First-principles data

| Formula | Symmetry | Case | Functional | Result |
|---|---|---|---|---|
| Nb2AsP | Cc | +0.8% biaxial strain in the (001) plane | MACE-MPA-0 (machine-learned potential) | strain energy Es 2.366 meV per atom; mean in-plane stress (negative in compression) 2.824 GPa |
| Ni2Cu3 | C2/m, monoclinic | -1.5% isotropic strain within the (001) plane | PET-OMAD-S (machine-learned potential) | strain energy Es 3.651 meV per atom; mean in-plane stress (negative in compression) -3.783 GPa |
| Ti5Ga4 | P63/mcm, hexagonal | +1% [0001] uniaxial strain | MACE-MPA-0 (machine-learned potential) | strain energy Es 0.933 meV per atom; uniaxial stress σ (positive in tension) 1.856 GPa |
| orthorhombic PtSi | Pnma | +2.4% biaxial strain in the (001) plane | MACE-MPA-0 (machine-learned potential) | strain energy Es 12.11 meV per atom; mean in-plane stress (negative in compression) 4.983 GPa |
| ordered Cd0.2Zn0.8Se | I-4m2, tetragonal | +1.2% isotropic strain within the (001) plane | PET-MAD-S 1.6 (machine-learned potential) | strain energy Es 1.492 meV per atom; mean in-plane stress (negative in compression) 0.828 GPa |
| ordered Ta0.5Nb0.5As0.25P0.75 | Cm, monoclinic | -2.4% isotropic strain within the (010) plane | optB88-vdW | strain energy Es 19.05 meV per atom; mean in-plane stress (negative in compression) -7.910 GPa |
| barium sulfide (BaS) | P63/mmc, hexagonal | +2.4% [1-100] uniaxial strain | PBE+D3 | strain energy Es 2.899 meV per atom; uniaxial stress σ (positive in tension) 1.286 GPa |
| InGaPAs | P-4m2 | +1.5% biaxial strain in the (001) plane | GFN1-xTB (tight binding) | strain energy Es 2.628 meV per atom; mean in-plane stress (negative in compression) 1.130 GPa |
| rutile nickel(II) fluoride | - | +1.6% equibiaxial strain in (001), other strain components zero | MACE-MPA-0 (machine-learned potential) | strain energy Es 3.610 meV per atom; mean in-plane stress (negative in compression) 3.191 GPa |
| strontium lanthanum gallate (SrLaGaO4) | I4mm, tetragonal | +0.75% isotropic strain within the (110) plane | GGA-PBEsol | strain energy Es 1.089 meV per atom; mean in-plane stress (negative in compression) 2.062 GPa |
| ordered Hf0.5Zr0.25Ti0.25Si | Pm, monoclinic | +4.5% isotropic strain within the (001) plane | PET-MAD-S 1.6 (machine-learned potential) | strain energy Es 49.55 meV per atom; mean in-plane stress (negative in compression) 10.08 GPa |
| HfSn2GeO8 | Pmmm | +1.6% biaxial strain in the (100) plane, other dimensions held | r²SCAN | strain energy Es 7.828 meV per atom; mean in-plane stress (negative in compression) 6.883 GPa |
| WTiSi2 | Pmm2, orthorhombic | +2% equibiaxial strain in (001), other strain components zero | PET-MAD-S 1.6 (machine-learned potential) | strain energy Es 14.82 meV per atom; mean in-plane stress (negative in compression) 7.822 GPa |
| 3C-SiC | F-43m | -3% biaxial strain in the (001) plane, other dimensions held | EDIP (force field) | strain energy Es 32.26 meV per atom; mean in-plane stress (negative in compression) -17.39 GPa |
| Ga3P2N | Cmc21, orthorhombic | +1.6% [001] uniaxial strain | MACE-MPA-0 (machine-learned potential) | strain energy Es 1.972 meV per atom; uniaxial stress σ (positive in tension) 2.266 GPa |
| ordered Sc0.75Al0.25N | C2/m, monoclinic | -1.6% isotropic strain within the (001) plane | PET-OMat-S (machine-learned potential) | strain energy Es 7.914 meV per atom; mean in-plane stress (negative in compression) -7.509 GPa |